Calculated properties

According to r2SCAN with HSE06 band edges, O vacancy in baddeleyite-type NbON (P21/c) (in equilibrium with the phases into which the crystal would decompose) (remark: further charges may be stable) has a formation energy with Fermi level at valence band top (charge +2) of -2.74 eV, a formation energy with Fermi level at valence band top (charge +1) of -0.56 eV and a formation energy with Fermi level at valence band top (charge 0) of 1.88 eV.

At the r2SCAN with HSE06 band edges level, a molybdenum substitutional on antimony in LiSbF₆ (#148) (growth conditions giving the lowest defect formation energy) shows a formation energy with Fermi level in mid gap of -0.55 eV.

According to r2SCAN+U, Ba₂FeInO₅ (#36) has a rms displacement along one axis at 298 K (Ba) of 0.091 Å, a rms displacement along one axis at 298 K (Fe) of 0.082 Å, a rms displacement along one axis at 298 K (In) of 0.079 Å and a rms displacement along one axis at 298 K (O) of 0.095 Å.

At the r2SCAN meta-GGA level, the 197Au Mössbauer spectrum of Mg₄CuAu₂ (#166) shows a quadrupole splitting (Au) of 0.16 mm/s, a field gradient Vzz (Au) of 1.50 ×10²¹ V/m² and a field gradient's asymmetry (Au) of 0.00.

According to r2SCAN with spin–orbit coupling, Y₅Co₅Ga (#63) has a magnetic anisotropy constant of 0.38 MJ/m³ and a magnetic anisotropy energy of 0.10 meV per magnetic atom.

At the r2SCAN with HSE06 band edges level, a fluorine substitutional on oxygen in Cu₂HgO₄ (#88) (remark: further charges may be stable) shows a transition level below conduction band (+1/0) of 0.35 eV.

At the r2SCAN meta-GGA level, Sc₄TiZn₅ (#123) shows a Neel temperature of 73 K and a Curie Weiss temperature of -84 K.

According to r2SCAN meta-GGA, defect pyrochlore PbTcO₃ has a Curie Weiss temperature of 105 K.

At the r2SCAN meta-GGA level, Cs3Np2O7 (P21/m) shows a volume of 19 Å³ per atom.

At the r2SCAN+rVV10 level, CdSnAsP (#24) shows a rms displacement at 298 K (As, a) of 0.105 Å, a rms displacement at 298 K (As, b) of 0.106 Å, a rms displacement at 298 K (As, c) of 0.105 Å, a rms displacement at 298 K (P, a) of 0.103 Å, a rms displacement at 298 K (P, b) of 0.101 Å and a rms displacement at 298 K (P, c) of 0.106 Å.

At the r2SCAN+rVV10 level, GeO (#31) shows a rms displacement at 298 K (Ge, a) of 0.086 Å, a rms displacement at 298 K (Ge, b) of 0.110 Å, a rms displacement at 298 K (Ge, c) of 0.101 Å, a rms displacement at 298 K (O, a) of 0.083 Å, a rms displacement at 298 K (O, b) of 0.141 Å and a rms displacement at 298 K (O, c) of 0.089 Å.

According to r2SCAN+rVV10, SiO₂(111) (α-cristobalite structure) with a Ni(111) overlayer has a spacing of 2.48 Å.

At the r2SCAN meta-GGA level, Sr2Ag3Au2 (C2/m) shows a quadrupole coupling size (Au) of 299 MHz and a highest NQR line (Au) of 153 MHz.

According to r2SCAN+rVV10 with dielectric-dependent hybrid r2SCAN band edges, cubic SiGe(110)/cubic ZnS(110) (remark: not checked against measurements) has a conduction offset (film less substrate) of -0.50 eV.

At the r2SCAN meta-GGA level, Pu₂(CN₂)N₂ (#164) shows an other spins edge below the valence band top of 0.71 eV and an other spins edge above the conduction band bottom of 1.12 eV.

At the r2SCAN+rVV10 with HSE06 band edges level, a tetragonal Fe₂B(101)/orthorhombic TlI(010) Schottky contact (remark: this method failed a lab check: a barrier's change between two metals on one substrate) shows an electron barrier of 0.53 eV.

According to r2SCAN meta-GGA, Ba₆PtAu (#163) has a field gradient Vzz (Au) of 1.75 ×10²¹ V/m², a field gradient's asymmetry (Au) of 0.00, a quadrupole coupling size (Au) of 23.1 MHz and a highest NQR line (Au) of 11.6 MHz.

According to r2SCAN with spin–orbit coupling, CrRu6Ga5 (Immm) has an orbital moments (spins along c, Cr) of -0.009 μB and an orbital moments (spins along a, Cr) of -0.004 μB.

At the r2SCAN with spin–orbit coupling level, CrNi₂ (#139) shows a magnetic anisotropy constant of 0.41 MJ/m³ and a magnetic anisotropy energy of 0.086 meV per magnetic atom.

At the r2SCAN meta-GGA level, the 193Ir Mössbauer spectrum of La₄Ir₂Ag₅ (#10) shows a quadrupole splitting (Ir) of 4.88 mm/s, a field gradient Vzz (Ir) of 30.4 ×10²¹ V/m² and a field gradient's asymmetry (Ir) of 0.50.

At the r2SCAN with HSE06 band edges level, a niobium substitutional on titanium in dolomite-type BaTi(BO₃)₂ (#148) (growth conditions giving the lowest defect formation energy) (remark: further charges may be stable; The perfect crystal gains by a distortion that a defect or a carrier set off in another calculation, so it is probably unstable at 0 K, and these numbers are for the undistorted form) shows a formation energy with Fermi level in mid gap of -1.11 eV.

At the r2SCAN meta-GGA level, Cu₆AuGa₂ (#71) shows a field gradient Vzz (Au) of 20.0 ×10²¹ V/m², a field gradient's asymmetry (Au) of 0.21, a quadrupole coupling size (Au) of 264 MHz and a highest NQR line (Au) of 133 MHz.

At the r2SCAN meta-GGA level, Mg(OH)F (#62) (temperature: 300 K) shows a median free path (heat carriers) of 17 nm.

At the r2SCAN shifted to the HSE06 gap level, Li₂AgSnF₈ (#65) shows a Abbe number of 7.9.

At the r2SCAN with HSE06 band edges level, Nb vacancy in Sr2InNbO6 (P21/c) shows a unpaired electrons (charge +3) of 2, a unpaired electrons (charge +2) of 1, a unpaired electrons (charge +1) of 0.00 and a unpaired electrons (charge -1) of 0.00.

According to r2SCAN+rVV10 with HSE06 band edges, AlPO₄(101̄2) (berlinite structure) with a CuPd(110) overlayer has an electron barrier of 3.57 eV.

At the r2SCAN meta-GGA level, monoclinic Y₂O₃ (#12) shows an electron polaron mass of 2.8 m_e.

According to r2SCAN+rVV10, Cs₆Br₅ (#12) has a net moment of 0.0 μB per atom.

According to r2SCAN with HSE06 band edges, a lanthanum substitutional on barium in BaAl₂Sb₂O₇ (#155) (growth conditions giving the lowest defect formation energy) (remark: further charges may be stable) has a formation energy with Fermi level at valence band top (charge +1) of -0.72 eV and a formation energy with Fermi level at valence band top (charge -1) of 6.50 eV.

At the r2SCAN meta-GGA level, the 197Au Mössbauer spectrum of AuGeS (#29) shows a quadrupole splitting (Au) of 1.08 mm/s, a field gradient Vzz (Au) of 8.87 ×10²¹ V/m² and a field gradient's asymmetry (Au) of 0.96.

According to r2SCAN with HSE06 band edges, a chlorine substitutional on oxygen in Sc₆WO₁₂ (#148) (Wyckoff position 18f (0.02, 0.18, 0.88), at the chemical potential limit most favorable to the defect) (remark: further charges may be stable) has a formation energy with Fermi level at valence band top (charge +1) of -1.37 eV.

According to r2SCAN meta-GGA, Ta₃Co₃C (#227) (remark: has imaginary modes) has a most imaginary phonon frequency of -98 cm-1 and a highest phonon frequency of 720 cm-1.